Simulation summary

## cubic yttrium sesquioxide (space group Ia-3, no. 206), interstitial O paired with interstitial O, charge 0, atom: Y with 7 O at 2.22 to 2.36 Å, 2.2 Å from the defect
HSE06 ΔSCF on r2SCAN geometries results
remark: such values missed their lab check, which had only other elements
ΔEB(Y 3d) relative to the same site in the perfect lattice: -0.25 eV
Y 3d core-level shift with respect to the site-averaged pristine bulk value: -0.28 eV